Computed values

We ran DFT (r2SCAN) on Zn15Hf16TiO48 [P1] and found that its formation energy per atom is -2.88 eV atom⁻¹.

When Zr₃N₂ [R-3c, No. 167] is calculated with r2SCAN+rVV10, the formation energy per atom is -1.64 eV atom⁻¹.

We ran r2SCAN+rVV10 on Na₂WTe₄O₁₂ [C2/c, No. 15] and found that its formation energy per atom is -1.59 eV atom⁻¹.

When C40 VSi2 [P6422] is calculated with DFT (r2SCAN), the formation energy per atom is -0.47 eV atom⁻¹. Measurements on it find a formation enthalpy of -125.52 kJ/mol (298 K).

We ran DFT (r2SCAN) on Ca₇Pb₃O₂ [Cmmm, No. 65] and found that its formation energy per atom is -1.50 eV atom⁻¹.

When Sr₂CaO₃ [Fddd, No. 70] is calculated with DFT (r2SCAN), the formation energy per atom is -3.04 eV atom⁻¹.

We ran DFT (r2SCAN) on Ba₈SrAu₄RuO₁₆ [Cm, No. 8] and found that its formation energy per atom is -1.91 eV atom⁻¹.

We ran DFT (r2SCAN) on InGa₂AlO₆ [Pna2₁, No. 33] and found that its formation energy per atom is -2.30 eV atom⁻¹.